r2SCAN + SOC gives n-type carriers in orthorhombic AuYBaTe$_2$Se in Cmcm (remark: The undoped crystal's own electrons and holes change the coefficient by 10 μV/K or more up to 10¹⁸ per cm³ at 900 K, and the second set's often at heavier doping and lower temperature too. Those values hang on the gap, and on giving electrons and holes the same relaxation time. r2SCAN usually makes a gap too narrow. HSE06 gives these bands a gap of 1.18 eV) a largest ratio of power factor to scattering time at room temperature of 4.1 ×10¹⁰ W/(m K² s), a largest ratio of power factor to scattering time at 600 K of 14 ×10¹⁰ W/(m K² s) and a largest ratio of power factor to scattering time at 900 K of 25 ×10¹⁰ W/(m K² s).
r2SCAN + SOC gives n-type carriers in monoclinic BiAsSe$_3$ in P2$_1$/m (remark: The undoped crystal's own electrons and holes change the coefficient by 10 μV/K or more up to 10¹⁹ per cm³ at 600 K and up to 10²⁰ at 900 K, and the second set's often at heavier doping and lower temperature too. Those values hang on the gap, and on giving electrons and holes the same relaxation time. r2SCAN usually makes a gap too narrow. HSE06 gives these bands a gap of 0.67 eV) a largest ratio of power factor to scattering time at room temperature of 4.5 ×10¹⁰ W/(m K² s), a largest ratio of power factor to scattering time at 600 K of 14 ×10¹⁰ W/(m K² s) and a largest ratio of power factor to scattering time at 900 K of 26 ×10¹⁰ W/(m K² s).
r2SCAN + SOC gives n-type carriers in orthorhombic zinc monoantimonide in Pbca (remark: The undoped crystal's own electrons and holes change the coefficient by 10 μV/K or more up to 10¹⁹ per cm³ at 600 K and up to 10¹⁹ at 900 K, and the second set's often at heavier doping and lower temperature too. Those values hang on the gap, and on giving electrons and holes the same relaxation time. r2SCAN usually makes a gap too narrow. HSE06 gives these bands a gap of 0.57 eV) a maximum PF/τ at room temperature with a Seebeck coefficient of at least 100 μV/K in magnitude of 15 ×10¹⁰ W/(m K² s) and a maximum PF/τ at 600 K with a Seebeck coefficient of at least 100 μV/K in magnitude of 50 ×10¹⁰ W/(m K² s).
r2SCAN + SOC predicts that holes in Ag2CdGeTe2Se2 in C2 (remark: The undoped crystal's own electrons and holes change the coefficient by 10 μV/K or more up to 10¹⁹ per cm³ at 600 K and up to 10²⁰ at 900 K, and the second set's often at heavier doping and lower temperature too. Those values, of which some even have their sign reversed, hang on the gap, and on giving electrons and holes the same relaxation time. r2SCAN usually makes a gap too narrow. HSE06 gives these bands a gap of 0.67 eV) has a largest ratio of power factor to scattering time at room temperature of 12 ×10¹⁰ W/(m K² s), a largest ratio of power factor to scattering time at 600 K of 32 ×10¹⁰ W/(m K² s) and a largest ratio of power factor to scattering time at 900 K of 50 ×10¹⁰ W/(m K² s).
HSE06 + SOC gives electrons in Hf2Pt2GaSb in I-42d a largest ratio of power factor to scattering time at room temperature of 12 ×10¹⁰ W/(m K² s), a largest ratio of power factor to scattering time at 600 K of 30 ×10¹⁰ W/(m K² s) and a largest ratio of power factor to scattering time at 900 K of 52 ×10¹⁰ W/(m K² s).
HSE06 + SOC predicts that p-type conduction in monoclinic bismuth copper sulfide Bi$_3$CuS$_5$ in C2/m has a maximum PF/τ at room temperature with a Seebeck coefficient of at least 100 μV/K in magnitude of 3.7 ×10¹⁰ W/(m K² s).
HSE06 + SOC gives n-type carriers in orthorhombic calcium titanium oxide CaTi$_2$O$_5$ in Pmmn a largest ratio of power factor to scattering time at room temperature of 9.5 ×10¹⁰ W/(m K² s), a largest ratio of power factor to scattering time at 600 K of 20 ×10¹⁰ W/(m K² s) and a largest ratio of power factor to scattering time at 900 K of 29 ×10¹⁰ W/(m K² s).
HSE06 + SOC gives p-type conduction in monoclinic barium tin sulfide BaSn$_2$S$_3$ in P2$_1$/m a largest ratio of power factor to scattering time at room temperature of 4.1 ×10¹⁰ W/(m K² s), a largest ratio of power factor to scattering time at 600 K of 8.6 ×10¹⁰ W/(m K² s) and a largest ratio of power factor to scattering time at 900 K of 11 ×10¹⁰ W/(m K² s).
HSE06 + SOC predicts that n-type carriers in triclinic cesium tin selenide CsSnSe$_3$ in P-1 has a maximum PF/τ at room temperature with a Seebeck coefficient of at least 100 μV/K in magnitude of 4.8 ×10¹⁰ W/(m K² s).
HSE06 + SOC predicts that p-type conduction in monoclinic calcium aluminum oxide Ca$_{11}$Al$_{14}$O$_{32}$ in C2 (remark: The holes are so heavy that they may hop rather than move in bands, which the calculation assumes) has a largest ratio of power factor to scattering time at room temperature of 0.21 ×10¹⁰ W/(m K² s), a largest ratio of power factor to scattering time at 600 K of 0.12 ×10¹⁰ W/(m K² s) and a largest ratio of power factor to scattering time at 900 K of 0.18 ×10¹⁰ W/(m K² s).
r2SCAN + SOC predicts that p-type conduction in monoclinic C$_8$H$_4$O$_4$Sn in C2 (remark: The holes are so heavy that they may hop rather than move in bands, which the calculation assumes) has a largest ratio of power factor to scattering time at room temperature of 7.7 ×10¹⁰ W/(m K² s), a largest ratio of power factor to scattering time at 600 K of 9.9 ×10¹⁰ W/(m K² s) and a largest ratio of power factor to scattering time at 900 K of 9.7 ×10¹⁰ W/(m K² s).
r2SCAN + SOC gives p-type conduction in rock-salt strontium polonide a largest ratio of power factor to scattering time at room temperature of 4.4 ×10¹⁰ W/(m K² s), a largest ratio of power factor to scattering time at 600 K of 12 ×10¹⁰ W/(m K² s) and a largest ratio of power factor to scattering time at 900 K of 21 ×10¹⁰ W/(m K² s).